| Formula | Symmetry | Functional | Result |
|---|---|---|---|
| rhombohedral AsCa2Pd6 | R-3m, No. 166 | r²SCAN | electrons per atom (filled shells, Pd 4d) 9.4; band centre from the Fermi level (filled shells, Pd 4d) -2.93 eV; electrons per atom (filled shells, As 4s) 1.6; band centre from the Fermi level (filled shells, As 4s) -12.44 eV; electrons per atom (filled shells, As 4p) 3.7; band centre from the Fermi level (filled shells, As 4p) -4.69 eV |
| orthorhombic C2SnZr4 | Cmcm, No. 63 | r²SCAN | electrons per atom (filled shells, Zr 4d) 2.9; band centre from the Fermi level (filled shells, Zr 4d) -2.33 eV; electrons per atom (filled shells, Sn 5s) 1.3; band centre from the Fermi level (filled shells, Sn 5s) -8.10 eV; electrons per atom (filled shells, Sn 5p) 3.0; band centre from the Fermi level (filled shells, Sn 5p) -2.74 eV |
| triclinic C18H18N4O8S2Zn | P-1, No. 2 | r2SCAN+rVV10 | electrons per atom (filled shells, C 2p) 2.6; band centre from the valence band top (filled shells, C 2p) -5.13 eV; electrons per atom (filled shells, O 2p) 4.9; band centre from the valence band top (filled shells, O 2p) -3.49 eV; electrons per atom (filled shells, S 3p) 3.7; band centre from the valence band top (filled shells, S 3p) -3.45 eV |
| hexagonal BaRh6Si4 | P-6m2, No. 187 | r²SCAN | electrons per atom (filled shells, Ba 5p) 5.9; band centre from the Fermi level (filled shells, Ba 5p) -12.74 eV; electrons per atom (filled shells, Rh 4d) 8.4; band centre from the Fermi level (filled shells, Rh 4d) -2.78 eV; electrons per atom (filled shells, Si 3p) 2.7; band centre from the Fermi level (filled shells, Si 3p) -4.18 eV |
| tetragonal La4PdRh | P4/mcc, No. 124 | r²SCAN | electrons per atom (filled shells, La 5d) 2.2; band centre from the Fermi level (filled shells, La 5d) -1.49 eV; electrons per atom (filled shells, La 4f) 0.1; band centre from the Fermi level (filled shells, La 4f) -1.64 eV; electrons per atom (filled shells, Rh 4d) 8.3; band centre from the Fermi level (filled shells, Rh 4d) -2.51 eV |
| tetragonal Ga3Pd12Sn | P4/mmm, No. 123 | r²SCAN | electrons per atom (filled shells, Sn 5s) 1.4; band centre from the Fermi level (filled shells, Sn 5s) -7.59 eV; electrons per atom (filled shells, Sn 5p) 2.4; band centre from the Fermi level (filled shells, Sn 5p) -4.24 eV |
| monoclinic In15O24Sn | C2, No. 5 | r²SCAN | electrons per atom (filled shells, In 5s) 0.6; band centre from the Fermi level (filled shells, In 5s) -7.55 eV; electrons per atom (filled shells, In 5p) 0.7; band centre from the Fermi level (filled shells, In 5p) -5.82 eV; electrons per atom (filled shells, Sn 5s) 0.7; band centre from the Fermi level (filled shells, Sn 5s) -9.25 eV |
| rhombohedral Ba2CaO6W | R-3, No. 148 | r²SCAN | electrons per atom (filled shells, Ba 5p) 5.9; band centre from the valence band top (filled shells, Ba 5p) -10.63 eV; electrons per atom (filled shells, W 5d) 3.1; band centre from the valence band top (filled shells, W 5d) -3.77 eV; electrons per atom (filled shells, O 2p) 5.1; band centre from the valence band top (filled shells, O 2p) -1.75 eV |
| orthorhombic SiSe2 | Ibam | r2SCAN+rVV10 | electrons per atom (filled shells, Si 3p) 2.2; electrons per atom (filled shells, Se 4p) 4.4; band centre from the valence band top (filled shells, Se 4p) -2.46 eV |
| tetragonal Ga4Pd3RhSr2 | P-4m2, No. 115 | r²SCAN | electrons per atom (filled shells, Rh 4d) 8.5; band centre from the Fermi level (filled shells, Rh 4d) -2.39 eV; electrons per atom (filled shells, Pd 4d) 9.3; band centre from the Fermi level (filled shells, Pd 4d) -3.52 eV; electrons per atom (filled shells, Ga 4s) 1.3; band centre from the Fermi level (filled shells, Ga 4s) -6.49 eV |
| LiInBr4 | P-42c | r2SCAN+rVV10 | electrons per atom (filled shells, In 5s) 0.9; band centre from the valence band top (filled shells, In 5s) -5.48 eV; electrons per atom (filled shells, In 5p) 1.4; electrons per atom (filled shells, Br 4p) 5.4; band centre from the valence band top (filled shells, Br 4p) -1.17 eV |
| orthorhombic ClF2La | Cmcm, No. 63 | r²SCAN | electrons per atom (filled shells, F 2p) 5.5; band centre from the valence band top (filled shells, F 2p) -3.17 eV |
| hexagonal BaIn2Sn2Sr | P63/mmc, No. 194 | r²SCAN | electrons per atom (filled shells, Sn 5s) 1.4; band centre from the Fermi level (filled shells, Sn 5s) -7.50 eV; electrons per atom (filled shells, Sn 5p) 3.3; band centre from the Fermi level (filled shells, Sn 5p) -2.24 eV |
| hexagonal GeHf3Sb2Zr3 | P-62m, No. 189 | r²SCAN | electrons per atom (filled shells, Ge 4p) 3.0; band centre from the Fermi level (filled shells, Ge 4p) -3.42 eV; electrons per atom (filled shells, Sb 5s) 1.4; band centre from the Fermi level (filled shells, Sb 5s) -10.78 eV; electrons per atom (filled shells, Sb 5p) 3.6; band centre from the Fermi level (filled shells, Sb 5p) -4.17 eV |
| monoclinic AlGa2Y2 | C2/m, No. 12 | r²SCAN | electrons per atom (filled shells, Y 4d) 2.1; band centre from the Fermi level (filled shells, Y 4d) -1.93 eV; electrons per atom (filled shells, Ga 4s) 1.1; band centre from the Fermi level (filled shells, Ga 4s) -6.69 eV; electrons per atom (filled shells, Ga 4p) 2.4; band centre from the Fermi level (filled shells, Ga 4p) -2.50 eV |
| monoclinic Ba3ClN5OSi3 | Cc, No. 9 | r²SCAN | electrons per atom (filled shells, Ba 5p) 5.9; band centre from the valence band top (filled shells, Ba 5p) -12.60 eV; electrons per atom (filled shells, Si 3p) 1.1; band centre from the valence band top (filled shells, Si 3p) -5.05 eV; electrons per atom (filled shells, O 2p) 5.2; band centre from the valence band top (filled shells, O 2p) -5.22 eV |